Computed values

Co5Pt7 [Cm, No. 8]; DFT-PBEsol; electronic DOS in a window of about ±0.4 eV centered on the Fermi energy 1.109 states/eV per atom; spin polarisation in the vicinity of the Fermi level -40.34 %; highest spin moment of any atom 1.884 μB
PdAu3In2 [C2/m, No. 12]; rev-vdW-DF2; electronic DOS in a window of about ±0.4 eV centered on the Fermi energy 0.320 states/eV per atom
SrCa6Mg2 [P4/mmm], La substituting for Ca (site 2 of 3), 1 in 24; r2SCAN+SOC; electronic DOS in a window of about ±0.4 eV centered on the Fermi energy 1.059 states/eV per atom
Fe3Co2Pt3Ni4 [Pm, No. 6]; optB86b-vdW; electronic DOS in a window of about ±0.4 eV centered on the Fermi energy 0.894 states/eV per atom; spin polarisation in the vicinity of the Fermi level -44.70 %; highest spin moment of any atom 2.849 μB